First-principles data

AuCuIn2Te4 (I-4) by PET-OMat-S+D3(BJ) (machine-learned potential) -> E_f -0.2 eV per atom
Mg2Sc3Ni2, (110)-oriented film, about 11 Å thick, orientation given in the ordered crystal's axes, with lithium in place of the outermost magnesium by DFT (PBEsol) -> ⟨dNN⟩ 2.610 Å, thickness between the outermost atoms 10.47 Å, nearest-neighbor distance between a substituted site and the rest of the film 2.613 Å
Li3SmBi2 (11-20) (P-3m1), d_slab = 9.4 Å by DFT (PBEsol) -> magnetic moment 0.9 Bohr magnetons per atom
BaPt3 (C2/m), Ba-site La (20-fold site), 1-in-9 replacement by r2SCAN meta-GGA -> density of states within about 0.4 eV of the Fermi energy 0.544 states/eV per atom
Cd4ZnHgTe6 (P1) by evGW0@r2SCAN -> calculated band-gap energy 1.3 eV
Ti5Te8 (C2/m), neutral Te vacancy (site 1 of 3), 26-atom cell, Te-rich by HSE06 hybrid DFT (remark: doubtful: it includes the strain energy of another functional's geometry) -> defect formation energy 2.6 eV
RbRuF6, (11-20)-oriented film, thickness ≈ 8 Å by HISS -> magnetic moment 0.4 Bohr magnetons per atom
Ru2Co3Ni (11-20) (P3m1), d_slab = 3.9 Å by PET-OMat-S (machine-learned potential) -> surface formation energy 2.6 J m-2
Pb2CdO2Cl2 (C2/m) by GW (G₀W₀@PBE) -> calculated band-gap energy 3.2 eV
NbNiTe5 (P21/m), Ni-site Zn, 1-in-4 replacement by optPBE-vdW -> density of states within about 0.4 eV of the Fermi energy 0.363 states/eV per atom
brownmillerite Sr2In2O5 (Ima2), K substituting for Sr, 25% K by DFT (PBEsol) -> calculated maximum gap around the Fermi energy 1.415 eV, calculated electronic gap between occupied and empty levels 0.000 eV
CsVS3 (P-1) by rev-vdW-DF2 -> density of states within about 0.4 eV of the Fermi energy 0.354 states/eV per atom, spin polarisation near the Fermi level -9.74 %, maximum site-projected spin moment 0.435 μ_B
Sr2Sc2O5 (0 1 0) (C2/m), d_slab = 8.2 Å by HISS -> VBM depth below vacuum 5.8 eV
CsGaBiH (11-20) (P3m1), d_slab = 9.1 Å by HSE06 hybrid DFT (remark: doubtful: it includes the strain energy of another functional's geometry) -> surface formation energy 0.3 J m-2
Cu4Mg2TiSnS2Te6 (Cm) by PET-OMat-S (machine-learned potential) -> mean atomic volume 27 Å3/atom
BaPtGa3 (I4mm) by PET-MAD-S 1.6 (machine-learned potential) -> E_f -0.7 eV per atom
Al4PAs3 (Pmn21), Zn substituting for Al (site 3 of 4), 1 in 16 by HSE06 hybrid DFT -> calculated maximum gap around the Fermi energy 1.983 eV, calculated electronic gap between occupied and empty levels 0.000 eV
Mg2NF (I41/amd), (110) surface, 7.4 Å film by DFT (PBEsol) -> E_vac − E_CBM 3.6 eV
SnTi3O7 (P21/m), Sn-site Tl, 1-in-4 replacement by r2SCAN meta-GGA -> calculated maximum gap around the Fermi energy 0.684 eV, calculated electronic gap between occupied and empty levels 0.684 eV
CrMnAl2 (P4mm) by DFT (PBEsol) (remark: without LO-TO splitting) -> maximum zone-center phonon frequency (no LO-TO splitting) 439 cm-1
NbFeIr2 (P4/mmm), neutral Fe-on-Nb antisite defect, 32-atom supercell, referenced to the pure elements by DFT (PBEsol) -> defect formation energy 2.0 eV
IrRhPd (P-3m1), neutral Rh vacancy, 54-atom supercell by r2SCAN meta-GGA -> density of states within about 0.4 eV of the Fermi energy 1.223 states/eV per atom
Nb3Au2 (I4/mmm), Au-site Mn, 1-in-10 replacement by HISS -> density of states within about 0.4 eV of the Fermi energy 0.457 states/eV per atom, spin polarisation near the Fermi level -1.28 %, net spin magnetic moment per cell 4.35 μ_B, maximum site-projected spin moment 4.361 μ_B
Ti3Au5 (P4/mmm), Ti-site Nb (next to 10 Au), doped with 16.7% niobium by PBEsol+DMFT -> largest long-lived d-shell local moment in the paramagnetic state 0.507 μ_B, largest instantaneous d-shell moment m_inst 1.830 μ_B